{"compound": "diamond (C)", "system": "defect pair of a Mg substitutional and a B substitutional, charge 0, spin 1/2, about Cs symmetry, nucleus: C with 4 C at 1.48 to 1.55 Å, 1.48 Å from the atom with the most spin", "method": "r2SCAN on HSE06 geometries", "remark": "in a test radical the isotropic part was over 25% off the all-electron value", "isotropic HFCC for ¹³C [MHz]": -15.3, "b(¹³C) (where A∥ = a + 2b) [MHz]": 1.50}
{"compound": "4H-SiC", "space_group": "P63mc", "system": "vanadium (V, which isn't a vacancy) on Si's site next to a vacancy of C, 4H polytype, charge 0, spin 1/2, on the hexagonal site of C and the hexagonal site of Si, about Cs symmetry, nucleus: C with 3 Si at 1.86 to 1.89 Å and 1 V at 2.05 Å, 2.05 Å from the atom with the most spin", "method": "DD-PBE0 on HSE06 geometries", "isotropic HFCC for ¹³C [MHz]": -15.6, "b(¹³C) (where A∥ = a + 2b) [MHz]": -0.60, "spin-up minus spin-down electron count in the atom's Voronoi cell [electrons]": -0.016}